First-principles data

As dangling bond backed by one each of As, Ga and In, with an OH group added, near the interface of Al2O3 on As-terminated In0.5Ga0.5As(001), in the In0.5Ga0.5As layer, 1.3 Å from its lower arsenic-terminated (001) boundary with Al2O3 (interface 2) by r²SCAN (remark: one site in one model; one charge is only metastable; a lower structure may be missing; the passivant doesn't stay bonded at the defect; the defect moves or rebonds away from this site; its depth differs with its charge; the same calculation in HSE06 missed its lab check) => ε(-1/-2) − E_VBM, In0.5Ga0.5As -0.44 eV